At the r2SCAN+rVV10 level, K2 Se5 Sn2 in #15 shows an occupied Se 4p band center relative to the valence band maximum of -1.74 eV.